DFT results

With DFT-r2SCAN, we obtain for LaFeCoC₂ (I4̄m2, #119) an EPC constant λ of 0.28, a Σλ_ν/λ for the three lowest phonon branches (ν = 1–3) of 38 %, a SC transition temperature (Tc) of 0.00 K, a superconducting Tc from anisotropic theory of 0.00 K, a renormalized Sommerfeld coefficient γ0(1 + λep) of 5.8 mJ/(K² mol of formula units) and a density of states at the Fermi level for both spins of 0.38 per eV per atom.
Calculations on TiGe2 (Cmcm) with DFT-r2SCAN yield an EPC constant λ of 0.22, a Σλ_ν/λ for the three lowest phonon branches (ν = 1–3) of 16 %, a SC transition temperature (Tc) of 0.00 K, a superconducting Tc from anisotropic theory of 0.00 K, a renormalized Sommerfeld coefficient γ0(1 + λep) of 2.4 mJ/(K² mol of formula units) and a density of states at the Fermi level for both spins of 0.27 per eV per atom.
Calculations on YCuSb₂ (P4/nmm, #129) with DFT-r2SCAN yield an EPC constant λ of 0.43, a Σλ_ν/λ for the three lowest phonon branches (ν = 1–3) of 31 %, a SC transition temperature (Tc) of 0.28 K, a superconducting Tc from anisotropic theory of 0.46 K, a Tc^McMillan of 0.35 K and a Tc^AD of 0.35 K.
Calculations on L21 ScNi₂Ga with DFT-r2SCAN yield an EPC constant λ of 0.45, a Σλ_ν/λ for the three lowest phonon branches (ν = 1–3) of 63 %, a SC transition temperature (Tc) of 0.50 K, a superconducting Tc from anisotropic theory of 0.54 K, a Tc^McMillan of 0.58 K and a Tc^AD of 0.59 K.
Calculations on Ti2InC (P63/mmc) with DFT-r2SCAN yield an EPC constant λ of 0.13, a Σλ_ν/λ for the three lowest phonon branches (ν = 1–3) of 8 %, a SC transition temperature (Tc) of 0.00 K, a superconducting Tc from anisotropic theory of 0.00 K, a renormalized Sommerfeld coefficient γ0(1 + λep) of 3.0 mJ/(K² mol of formula units) and a density of states at the Fermi level for both spins of 0.28 per eV per atom. When Ti2InC (P63/mmc) is measured, the superconducting temperature is 3.1 K.
Calculations on La₃In₄Ge (I4/mcm, #140) with DFT-r2SCAN yield an EPC constant λ of 0.72, a Σλ_ν/λ for the three lowest phonon branches (ν = 1–3) of 16 %, a SC transition temperature (Tc) of 2.7 K, a superconducting Tc from anisotropic theory of 3.0 K, a Tc^McMillan of 2.9 K and a Tc^AD of 3.0 K.
Calculations on TiW₃ (Fm3̄m, #225) with DFT-r2SCAN yield an EPC constant λ of 0.37, a Σλ_ν/λ for the three lowest phonon branches (ν = 1–3) of 34 %, a SC transition temperature (Tc) of 0.17 K, a superconducting Tc from anisotropic theory of 0.19 K, a Tc^McMillan of 0.20 K and a Tc^AD of 0.20 K.
With DFT-r2SCAN, we obtain for TmNiGa (Pnma, #62) an EPC constant λ of 0.48, a Σλ_ν/λ for the three lowest phonon branches (ν = 1–3) of 33 %, a superconducting Tc without 4f moments of 0.59 K, a superconducting critical temperature Tc in anisotropic theory with 4f magnetism ignored of 0.64 K, a Tc (McMillan, no 4f moments) of 0.70 K and a superconducting transition temperature from the Allen–Dynes equation without 4f moments of 0.71 K.